Simulation summary

cubic boron nitride (110), 9.0 Å thick film by DFT-PBE → EA 4.35 eV [lab value: BN (cubic, F-43m): electron affinity -0.3 eV]
AlInGa4As6 [Cm], (010) surface, 18.2 Å film by DFT-PBEsol → EA 4.24 eV
rock-salt ScN [Fm-3m], (001) surface, 20.3 Å film by DFT-r2SCAN → EA 3.39 eV
ordered Mg₀.₅Zn₀.₅Se, (11-20) film, t_film ≈ 8 Å, surface ∥ parent {110}_cubic, outermost Se → Te by DFT-HSE06 → EA 3.21 eV